intermetallic Ca₄Zn₃Sn in R3̄m, rhombohedral, In at the Zn position (In_{Zn}) (8-fold site), 1 out of 12
functional: GGA-PBEsol
energy of substitution: -0.7 eV

PtPd5 in C2/m
functional: EAM (force field)
G_VRH: 59.24 GPa
VRH Young's modulus: 162.3 GPa
Poisson's ratio (Hill): 0.370
longitudinal wave velocity of the polycrystalline aggregate: 4.562 km s⁻¹
shear sound speed (polycrystalline): 2.074 km s⁻¹
θD^el: 284.7 K

Pb4SSe2Te in R3m
functional: HSE
computed electronic band gap: 0.9 eV

intermetallic LaY₂Ga₆ in P3̄1m, trigonal
functional: r²SCAN
density of states N(E) averaged over approximately EF ± 0.4 eV: 0.399 states/eV per atom

LiTlPb₂O₆ (lithium thallium lead oxide) in R3, rhombohedral, In at the Pb position (In_{Pb}) (site 2 of 2), 1 out of 8
functional: r²SCAN+rVV10
computed largest energy gap near the Fermi level: 0.461 eV
computed energy gap between occupied and unoccupied states: 0.000 eV

intermetallic Ca₄Pt₃ in R3̄m, rhombohedral, (0001) slab, 7.9 Å thick
functional: HSE
remark: doubtful: it includes the strain energy of another functional's geometry
γ_surf: 0.5 J/m²

intermetallic IrSn₄ in P4/nbm, tetragonal, (100) slab, 12.7 Å thick
functional: DFT-LDA
remark: doubtful
density of states N(E) averaged over approximately EF ± 0.2 eV: 0.558 states/eV per atom

CrPd4Au4 in I4/mmm, (110) surface, 11.9 Å film
functional: BEEF-vdW
remark: not the ground state
magnetic moment per atom: 0.4 μB per atom

Ag2Cu in P-3m1
functional: r²SCAN
a: 2.831 Å
c-axis lattice parameter: 20.07 Å

CuBaBSe₃ in C2/m, monoclinic, (001) slab, 21.2 Å thick
functional: HSE
ionization potential: 4.9 eV

AlIn₅As₄Sb₂ in P1, triclinic, neutral As vacancy (V_{As}) (site 4 of 4), 24-atom supercell, elemental reference states
functional: MS0
remark: doubtful: it includes the strain energy of another functional's geometry
formation energy: 2.8 eV

ε-Ti2N in P42/mnm
functional: HSE12
density of states N(E) averaged over approximately EF ± 0.4 eV: 0.312 states/eV per atom

MnFePd2Ni4 in Pmm2
functional: GAM
density of states N(E) averaged over approximately EF ± 0.4 eV: 0.744 states/eV per atom
spin polarization around the Fermi energy: -56.16 %
maximum atom-resolved spin moment: 3.688 μ_B

LaSm3N4 in Pm-3m
functional: MACE-MPA-0 (machine-learned potential)
θD^el: 439.5 K

Ag8Ge in I4/mmm, (100) surface, 4.3 Å film
functional: r²SCAN+SOC
work function φ: 4.1 eV

intermetallic LaIrSn₃ in I4mm, tetragonal
functional: r²SCAN
a: 4.797 Å
c-axis lattice parameter: 10.97 Å
density ρ: 9.036 g/cm^3
avg. NN distance rNN: 2.755 Å
shortest nearest-neighbor distance: 2.543 Å

Sr2Ni3, (100) film, about 8 Å thick
functional: SOGGA
computed electronic band gap: 0.0 eV

PbCs₂F₂Cl₂ in I4/mmm, tetragonal, (100) slab, 12.2 Å thick
functional: GGA-PBEsol
computed electronic band gap: 3.3 eV

LuPdAs (lutetium palladium arsenide) in P31m, trigonal, Au at the Pd position (Au_{Pd}), 1 out of 9
functional: MACE-MPA-0 (machine-learned potential)
energy of substitution: 1.0 eV

BaInTeO6 in P312
functional: GGA-PBEsol
computed electronic band gap: 0.0 eV

Pb₄Sr₂TeSe₅ in C2/m, monoclinic
functional: DFT-LDA
remark: doubtful: it includes the strain energy of another functional's geometry
ΔHf: -1.0 eV per atom

La₂OS₂ in Ibam, orthorhombic
functional: r²SCAN+rVV10
computed largest energy gap near the Fermi level: 1.336 eV
computed energy gap between occupied and unoccupied states: 1.336 eV

intermetallic YScInAl in F4̄3m, cubic, (110) slab, 12.5 Å thick
functional: HSE
work function φ: 3.7 eV

V5Ga3 in I-4m2, (100) surface, 5.5 Å film
functional: GGA-PBEsol
γ_surf: 2.4 J/m²